Computed values

## barium cadmium tantalate(0001) surface (space group P3̄m1, trigonal), terminated by half a plane of Cd over Ba
r2SCAN results
surface formation energy: 1.17 J/m²

## Al₂Gd(100) surface (space group Fd3̄m, cubic), terminated by half a plane of Gd over 2 Al
r2SCAN results
surface formation energy: 1.42 J/m²

## BaSrSiS4 (space group P21/m), (001) surface, ending in Ba over S
r2SCAN+rVV10 results
surface formation energy: 0.55 J/m²

## TiLu₂O₅(210) surface (space group Pnma, orthorhombic), terminated by 4 O over O
r2SCAN results
surface formation energy: 0.97 J/m²

## RhCaO₃(100) surface (space group Cmcm, orthorhombic), terminated by RhCaO3 over RhCaO3
r2SCAN results
surface formation energy: 1.99 J/m²

## AuCo₂Ge₄(101̄1) surface (space group R3̄m, rhombohedral), terminated by Ge over Ge and Co
r2SCAN results
surface formation energy: 1.04 J/m²

## Rh₂CrTe₄(201̄) surface (space group C2/m, monoclinic), terminated by Te over Rh
r2SCAN results
surface formation energy: 0.34 J/m²

## RhCeSi₃(100) surface (space group I4mm, tetragonal), terminated by RhCeSi3 over RhCeSi3
r2SCAN results
surface formation energy: 1.27 J/m²

## chromium dihydride(100) surface (space group I4/mmm, tetragonal), terminated by half a plane of CrH₂ over CrH₂
r2SCAN results
surface formation energy: 0.89 J/m²

## CeB₂O₄Cl(001) surface (space group P1̄, triclinic), terminated by Cl over Ce
r2SCAN+U results
surface formation energy: 0.28 J/m²

## MnCo3Ga4 (space group P4/mmm), (104) surface, ending in MnCo3Ga4 over MnCo3Ga4
r2SCAN results
surface formation energy: 1.43 J/m²

## half-Heusler FeVSb(110) surface, terminated by FeVSb over FeVSb
r2SCAN results
surface formation energy: 1.48 J/m²

## InFe₄BaO₇(001) surface (space group P2₁, monoclinic), terminated by Fe over O
r2SCAN+U results
surface formation energy: 1.02 J/m²

## ordered Ba₁.₅Ca₀.₅Sn(110) surface (space group Ibam, orthorhombic), terminated by half a plane of Ba over Ba
r2SCAN results
surface formation energy: 0.62 J/m²

## Ga₂Ir₂La(101) surface (space group I4/mmm, tetragonal), terminated by Ga over Ir
r2SCAN results
surface formation energy: 1.61 J/m²

## AgMgInSe3 (space group Cm), (010) surface, ending in AgMgInSe3 over AgMgInSe3
r2SCAN+rVV10 results
surface formation energy: 0.49 J/m²

## AuInO2 (space group R-3m), (01-12) surface, ending in O over AuIn
r2SCAN results
surface formation energy: 0.78 J/m²

## GaHo₃O₆(100) surface (space group Cmc2₁, orthorhombic), terminated by half a plane of O over Ho, half a plane of O and HoGaO₂
r2SCAN results
surface formation energy: 1.66 J/m²

## manganese(II) arsenate(011) surface (space group P2₁/c, monoclinic), terminated by half a plane of O over Mn, half a plane of O and As
r2SCAN+U results
surface formation energy: 0.52 J/m²

## long-period superstructure epsilon-SnCu₃(010) surface, terminated by Sn over Cu, 2 Cu, 2 Cu, Cu, Sn, Sn, Cu, 2 Cu, 2 Cu and Cu
r2SCAN results
surface formation energy: 0.90 J/m²

## CrZrSi(001) surface (space group Pnma, orthorhombic), terminated by Zr over Si
r2SCAN results
surface formation energy: 2.35 J/m²

## Cs2NaCrF6 (space group R-3m), (11-20) surface, ending in 2 F over Cs2NaCrF2
r2SCAN+U results
surface formation energy: 0.39 J/m²

## Zn₂Cu₂Ca₃As₄(011̄3) surface (space group P3̄m1, trigonal), terminated by Zn over As
r2SCAN results
surface formation energy: 0.77 J/m²

## C₁₄H₈AgN₅(110) surface (space group C2/c, monoclinic), terminated by Ag over N, H and N
r2SCAN+rVV10 results
surface formation energy: 0.26 J/m²